4H-SiC [P6$_3$mc, #186], missing C atom neighboring Sc incorporated on the Si sublattice, C_h–Si_k site pair, total magnetization 1 μ_B (q = 0) and 0 μ_B (q = -1)
functional: DFT-HSE06
remark: the spin is unsure; such barriers missed their lab check, and real ones can be far lower
electron capture barrier E$_b$ (classical, CCD, initial charge state q = 0): 0.39 eV
E$_b$ (Marcus), electron capture, q = 0: 0.28 eV
hole capture barrier E$_b$ (classical, CCD, initial charge state q = -1): 1.65 eV
ΔE$_b$ for h⁺ capture (Marcus), initial charge state -1: 1.52 eV

GaN, missing Ga atom neighboring P incorporated on the N sublattice, spin-polarized, total moment 0 μB at charge state -1 and 1 μB at charge state -2
functional: HISS
remark: the same atoms are lower as another defect; a lower electronic state was found; such barriers missed their lab check, and real ones can be far lower
electron capture barrier E$_b$ (classical, CCD, initial charge state q = -1): 0.00 eV
E$_b$ (Marcus), electron capture, q = -1: 0.01 eV

monoclinic HfO$_2$, missing O atom neighboring Ti incorporated on the Hf sublattice, at the O site with 3 Hf neighbors (average distance 2.08 Å), spin moment 0 μB in the +2 charge state and 1 μB in the +1 charge state
functional: HISS
remark: from an extrapolated curve; such barriers missed their lab check, and real ones can be far lower
electron capture barrier E$_b$ (classical, CCD, initial charge state q = +2): 1.01 eV

θ-Al2O3 [C2/m], interstitial H, net spin 1 μB at charge 0 and 0 μB at charge -1
functional: HISS
remark: one charge is never the lowest (negative U); such barriers missed their lab check, and real ones can be far lower
electron capture barrier E$_b$ (classical, CCD, initial charge state q = 0): 0.07 eV
E$_b$ (Marcus), electron capture, q = 0: 0.15 eV
ΔE$_b$ for h⁺ capture (Marcus), initial charge state -1: 0.14 eV